When CaNa₂ZrS₄ (No. 7) is calculated with DFT-PBEsol, the mean bond length between the Na site and its 5 nearest neighbours is 2.779 Å.